PBEsol predicts that a neutral nitrogen vacancy in tetragonal CePt$_2$Be$_2$N (I4/mmm, no. 139) has a change in net spin moment caused by a single vacancy of -0.34 μB.
r²SCAN gives Fe3Pt4Cu (P4/mmm) a modulus of elasticity in shear of 81 GPa and an E of 217 GPa.